Simulation summary

RuCo3NiSi10 (Imm2), +3% biaxial strain in the (001) plane by r²SCAN → DOS near EF (about ±0.4 eV) 0.346 states/eV per atom, average in-plane stress (σxx + σyy)/2 (tensile > 0) 6.770 GPa
AlBN3Y (P-3m1) by LDA → DOS near EF (about ±0.4 eV) 0.284 states/eV per atom
intermetallic Ir5Sn7 (I4mm), +3% uniaxial strain along [001], other dimensions held by PW91 (remark: doubtful) → DOS near EF (about ±0.4 eV) 0.386 states/eV per atom
intermetallic MnRuPtNi5 (Immm) by PBEsol → DOS near EF (about ±0.4 eV) 1.253 states/eV per atom, near-EF spin polarization -9.80 %, largest on-site spin moment 3.403 μB
L10 IrMn (P4/mmm), +1.2% biaxial strain in the (110) plane by PBE → DOS near EF (about ±0.4 eV) 1.084 states/eV per atom, largest on-site spin moment 2.454 μB, elastic strain energy 4.773 meV/atom, average in-plane stress (σxx + σyy)/2 (tensile > 0) 4.804 GPa
intermetallic Mg2LaNi9 (R-3m), -0.5% biaxial strain in the (0001) plane by PBEsol → DOS near EF (about ±0.4 eV) 1.015 states/eV per atom, largest on-site spin moment 0.245 μB, elastic strain energy 0.670 meV/atom, average in-plane stress (σxx + σyy)/2 (tensile > 0) -1.474 GPa
intermetallic Pd4Ni3 (R-3m), spins alternating (11-20) planes by r²SCAN (remark: doubtful) → DOS near EF (about ±0.4 eV) 0.936 states/eV per atom
ordered Hf0.25Zr0.25Ti0.5Si0.5Ge0.5 (Pm), -3% biaxial strain in the (100) plane by r²SCAN → DOS near EF (about ±0.4 eV) 0.360 states/eV per atom, elastic strain energy 26.27 meV/atom, average in-plane stress (σxx + σyy)/2 (tensile > 0) -8.477 GPa
C2SiTaTi2 (P6_3mc), +0.75% biaxial strain in the (0001) plane by PBE → DOS near EF (about ±0.4 eV) 0.324 states/eV per atom, average in-plane stress (σxx + σyy)/2 (tensile > 0) 2.334 GPa
CoPtNi6Si8 (Pm) by r2SCAN+rVV10 → DOS near EF (about ±0.4 eV) 0.260 states/eV per atom
Hf4CN3 (C2/m), started as C2/m (form 2) by PBE → DOS near EF (about ±0.4 eV) 0.248 states/eV per atom
Fe2Co6NiSi3 (iron cobalt nickel silicide) (I4/mmm), -1% uniaxial strain along [100] by vdW-DF-cx → DOS near EF (about ±0.4 eV) 0.926 states/eV per atom, near-EF spin polarization -46.24 %, largest on-site spin moment 2.750 μB
Ru5Rh (P-3m1), +2.4% biaxial strain in the (0001) plane, other dimensions held by PBE+SOC → DOS near EF (about ±0.4 eV) 1.020 states/eV per atom
Ge5Si6C5 (Cm), at 8 GPa by PBE → DOS near EF (about ±0.4 eV) 0.144 states/eV per atom
Ru2PtAg (P3m1), at 8 GPa by LDA (VWN) → DOS near EF (about ±0.4 eV) 0.676 states/eV per atom
NbVO4 (niobium vanadium oxide) (Cmmm) by PBE (remark: not the ground state; doubtful) → DOS near EF (about ±0.4 eV) 0.668 states/eV per atom